Au1 Rh2 Zn9 (space group P4/mmm, no. 123) by DFT (r2SCAN) => V_zz at the Rh nucleus -0.70 ×10²¹ V/m², EFG asymmetry parameter η at the Rh site 0.00
In1 Nb1 Rh2 (space group P4/mmm, no. 123) by DFT (r2SCAN) => incompressibility 196 GPa
Ag2Au3S3 (space group C2) by r²SCAN+rVV10 => reflectance at 450 nm 33 %, reflectance at 550 nm 25 %, reflectance at 633 nm 24 %, reflectance at 650 nm 24 %
Li1 Ni1 O8 Tc2 (space group P-3m1, no. 164) by hybrid DFT (HSE06) => calculated band-gap energy 0.00 eV